Computed values

Cu2HfS3 in P21/m, (010) surface, 5.5 Å film / DFT-PBEsol / surface energy 0.76 J m⁻²
Sn₃FeCa in I4mm, (100) surface plane, slab thickness = 7.1 Å / DFT (r2SCAN) (remark: doubtful: it includes the strain energy of another functional's geometry) / surface energy 0.58 J m⁻²
Rb₂PoCl₆ in I4/m, (101) surface plane, slab thickness = 6.0 Å / DFT (LDA) (remark: doubtful: it includes the strain energy of another functional's geometry) / surface energy 0.10 J m⁻²
Sn₂Al₃ZnCa₃ in P6̄2m, (101̄0) surface plane, slab thickness = 18.8 Å / hybrid DFT (HSE06) (remark: doubtful: it includes the strain energy of another functional's geometry) / surface energy 0.80 J m⁻²
La₃B₂N₄ in Immm, (100) surface plane, slab thickness = 7.2 Å / HSEsol+SOC (remark: doubtful: it includes the strain energy of another functional's geometry) / surface energy 1.46 J m⁻²
CuPdSrGe₂ in I4̄m2, (100) surface plane, slab thickness = 6.5 Å / r2SCAN+SOC (remark: doubtful: it includes the strain energy of another functional's geometry) / surface energy 1.05 J m⁻²
ZnBaOS in Pca2₁, (100) surface plane, slab thickness = 6.2 Å / DFT-PBEsol / surface energy 0.39 J m⁻²
PtPdGe in I4̄m2, (100) surface plane, slab thickness = 7.9 Å / PET-MAD-S 1.6 (machine-learned potential) / surface energy 1.35 J m⁻²